DFT results

orthorhombic In₂Ga₂AsSb₃ in #25, +2% biaxial strain in the (100) plane by DFT (r2SCAN) → lowest optical-branch frequency at the BZ center (negative for an imaginary mode) 42.24 cm-1
rhombohedral CdSnAsSb in #160, +1.5% uniaxial strain along [0001] by DFT (PBEsol) → lowest optical-branch frequency at the BZ center (negative for an imaginary mode) 36.55 cm-1
RbYS2 in P63/mmc, +1.5% biaxial strain in the (10-10) plane by PET-OMat-S (machine-learned potential) → lowest optical-branch frequency at the BZ center (negative for an imaginary mode) 40.07 cm-1
Sr3Ga4 in Immm by PET-OMAD-S (machine-learned potential) → lowest optical-branch frequency at the BZ center (negative for an imaginary mode) 57.93 cm-1
trigonal Cu₂ZrP₂ in #164, +4.5% uniaxial strain along [0001], other dimensions held by DFT (r2SCAN) → lowest optical-branch frequency at the BZ center (negative for an imaginary mode) 101.9 cm-1
trigonal TiV₂CN₂ in #156 by DFT (r2SCAN) → lowest optical-branch frequency at the BZ center (negative for an imaginary mode) 191.6 cm-1
Ti2PtPdGa2 in P-6m2, at 12 GPa by DFT (r2SCAN) → lowest optical-branch frequency at the BZ center (negative for an imaginary mode) 80.62 cm-1
tetragonal TaFe₂Rh in #139 by DFT (PBEsol) → lowest optical-branch frequency at the BZ center (negative for an imaginary mode) 134.2 cm-1
LaEr2In in P4/mmm by MACE-MPA-0 (machine-learned potential) → lowest optical-branch frequency at the BZ center (negative for an imaginary mode) 66.54 cm-1
orthorhombic IrCu₃ in #47 by PET-OMAD-S (machine-learned potential) → lowest optical-branch frequency at the BZ center (negative for an imaginary mode) 95.90 cm-1
cubic GaCu₃ in #221 by DFT (r2SCAN) → lowest optical-branch frequency at the BZ center (negative for an imaginary mode) 156.6 cm-1
InGeTe2 in R-3m, -0.5% uniaxial strain along [1-100] by DFT (PBEsol) → lowest optical-branch frequency at the BZ center (negative for an imaginary mode) 68.00 cm-1
tetragonal TiNbRu₂ in #123 by hybrid DFT (HSE06) → lowest optical-branch frequency at the BZ center (negative for an imaginary mode) 121.2 cm-1
monoclinic ordered InSb₀.₇₅P₀.₂₅ in #8, +2% uniaxial strain along [001], other dimensions held by SevenNet-l3i5 (machine-learned potential) → lowest optical-branch frequency at the BZ center (negative for an imaginary mode) 33.83 cm-1
monoclinic CoZnSi in #11 by hybrid DFT (HSE06) → lowest optical-branch frequency at the BZ center (negative for an imaginary mode) 114.6 cm-1
hexagonal RbScTe₂ in #194, +0.8% biaxial strain in the (0001) plane by DFT (r2SCAN) → lowest optical-branch frequency at the BZ center (negative for an imaginary mode) 31.68 cm-1, mean clamped-ion dielectric constant 6.826, directionally averaged long-wavelength refractive index 2.613